First-principles data

| Formula | Case | Functional | Remark | Transition-state Bader charge of the reacting Ti atom [e] | Transition-state Bader charge of the reacting F atom [e] |
|---|---|---|---|---|---|
| chlorinated rutile TiO₂(110) (2.6 terminal Cl/nm², 2.6 bridging Cl/nm²) | etch step *TiCl2 + *O + HF(g) + H2O(g) → *TiCl2-F + *O-H + H2O(g), where F is shared with Ti (HF splitting its H-F bond over TiCl2 and O, with H2O as the proton's relay), 1.15 nm² cell, site where one titanium atom initially has bonds of 1.83, 1.84, 1.96 and 2.01 Å to oxygen and 2.47 and 2.50 Å to chlorine | r2SCAN+rVV10 | includes the strain of a crowded layer; sensitive to the slab's thickness; the saddle covers only a later part of the step | 2.32 | -0.75 |